DFT results

1. Cs2RbIrBr6 (Fm-3m): r²SCAN+rVV10 shifted to the HSE06 gap refractive index at long wavelengths 1.84, electronic permittivity 3.39, refractive index at 589 nm 1.89, Abbe number 25, onset of direct absorption at 1 per μm 3.74 eV, computed onset above band gap 0.58 eV
2. CoIn(BO3)2 (R-3): r²SCAN+U shifted to the HSE06 gap refractive index at long wavelengths 1.99, electronic permittivity 3.95, refractive index at 589 nm 2.04, birefringence at long wavelengths 0.143, birefringence at 589 nm 0.163, Abbe number 25
3. Sr2(CN2)Br2 (C2/m): r²SCAN shifted to the HSE06 gap refractive index at long wavelengths 1.81, electronic permittivity 3.27, refractive index at 589 nm 1.84, birefringence at long wavelengths 0.238, birefringence at 589 nm 0.261, Abbe number 35
4. SrAgInF6 (P42nm): r²SCAN shifted to the HSE06 gap refractive index at long wavelengths 1.48, electronic permittivity 2.19, refractive index at 589 nm 1.49, birefringence at long wavelengths 0.019, birefringence at 589 nm 0.019, Abbe number 64
5. La2O2ICl (P4mm): r²SCAN shifted to the HSE06 gap+SOC refractive index at long wavelengths 2.03, electronic permittivity 4.12, refractive index at 589 nm 2.08, birefringence at long wavelengths 0.046, birefringence at 589 nm 0.048, Abbe number 32
6. Mg2Al3TiS8 (R-3m): r²SCAN shifted to the HSE06 gap refractive index at long wavelengths 2.26, electronic permittivity 5.09, refractive index at 589 nm 2.36, birefringence at long wavelengths 0.077, birefringence at 589 nm 0.115, onset of direct absorption at 1 per μm 2.37 eV
7. LaZnBiO (P4/nmm): r²SCAN shifted to the HSE06 gap refractive index at long wavelengths 3.44, electronic permittivity 11.9, refractive index at 589 nm 4.37, birefringence at long wavelengths 0.205, birefringence at 589 nm 0.626, onset of direct absorption at 1 per μm 1.86 eV
8. Ca2NbMoO6 (C2/m): r²SCAN+U shifted to the HSE06 gap refractive index at long wavelengths 2.35, electronic permittivity 5.53, refractive index at 589 nm 2.65, birefringence at long wavelengths 0.046, birefringence at 589 nm 0.124, onset of direct absorption at 1 per μm 2.44 eV